Computed values

When Na3BrI2(110) surface [I4/mmm] (9.4 Å thin film) is calculated with HSE06 hybrid DFT, the theoretical smallest direct gap is 4.883 eV. We ran r2SCAN meta-GGA on GaInSb2(110) surface [Pmc21] (7.7 Å thin film) and found that its theoretical smallest direct gap is 1.012 eV. Experimentally, bulk Ga0.5In0.5Sb (alloy, F-43m) has a band gap of 0.43 eV. We ran LAK on ScInN2 [Pmma] and found that its theoretical smallest direct gap is 1.461 eV. We ran DFT (PBEsol) on TiRb2Cl4Br2 [I4/mmm] and found that its theoretical smallest direct gap is 1.764 eV.